Calculated properties

compound	system	method	remark	result
the reaction Ir(acac)* → Ir(CH3C(O)CHC(CH2)O)* + H* on Ir(100)	acac: acetylacetonate	rev-vdW-DF2	this method missed its lab check	forward activation barrier from the adsorbed reactant 0.59 eV
dissociation of adsorbed HCOOH into adsorbed COOH and H on N(CH<sub>3</sub>)<sub>2</sub>-precovered Mo(110) (4.5 N(CH<sub>3</sub>)<sub>2</sub> per nm²)	A = 1.12 nm²	optB88-vdW//rev-vdW-DF2	the same calculation in rev-vdW-DF2 missed its lab check on clean surfaces' barriers; the layer rearranges into a higher form than its reference, and a lower one may exist	forward activation barrier from the adsorbed reactant 0.35 eV; transition-state energy relative to the separately adsorbed products 0.97 eV; transition-state energy relative to that on the clean surface, both referenced to the gas phase 0.51 eV